DFT results

Formula  Symmetry  Theory  Remark  Result
monoclinic Al1 Au1 S2  P2/c  PBEsol  -  directionally averaged hole effective mass (harmonic mean) 0.331 m₀; modulus of rigidity (Hill average) 36.38 GPa; modulus of elasticity (Hill average) 95.57 GPa; ν$_{H}$ 0.313; longitudinal wave velocity of the polycrystalline aggregate 4.541 km/s
MgBiSbF8  Cm  LDA  -  directionally averaged hole effective mass (harmonic mean) 1.841 m₀
monoclinic Al1 As1 Ga1 In2 P1 Sb2  Cm  HSE06  -  directionally averaged hole effective mass (harmonic mean) 0.139 m₀; ΔE$_{mix}$ vs. Cm In$_{2}$GaAlAs$_{3}$P and Cm In$_{2}$GaAlSb$_{3}$P 0.443 meV/atom
trigonal Ba1 O8 Ti1 V2  P$\bar{3}$m1  r²SCAN  doubtful  directionally averaged hole effective mass (harmonic mean) 2.160 m₀
rhombohedral Al4 Ga1 P1 Sb4  R3m  WC  doubtful: the gap is so narrow that the bands may be inverted  directionally averaged hole effective mass (harmonic mean) 0.139 m₀
tetragonal F4 Hg1 Mg1  P4/mmm  LDA  doubtful  directionally averaged hole effective mass (harmonic mean) 2.567 m₀
trigonal K1 S1 Tl1  P3m1  WC  -  directionally averaged hole effective mass (harmonic mean) 1.099 m₀
tetragonal Ag1 Al1 Te2  P4$_{2}$/m  vdW-DF3-opt1  -  directionally averaged hole effective mass (harmonic mean) 0.503 m₀; modulus of rigidity (Hill average) 4.55 GPa; modulus of elasticity (Hill average) 12.18 GPa; elastic modulus C$_{11}$ 19.99 GPa; elastic modulus C$_{12}$ 14.11 GPa
Zn2SnSiP4  I-4  r²SCAN  -  directionally averaged hole effective mass (harmonic mean) 0.256 m₀
monoclinic Br2 Ca1 I2 K2  Cm  PBEsol  doubtful  directionally averaged hole effective mass (harmonic mean) 1.493 m₀
SnPtO4  I41md  AM05  -  directionally averaged hole effective mass (harmonic mean) 2.024 m₀
monoclinic As1 Ga3 In1 P1 Sb2  Pm  r²SCAN  doubtful  directionally averaged hole effective mass (harmonic mean) 0.072 m₀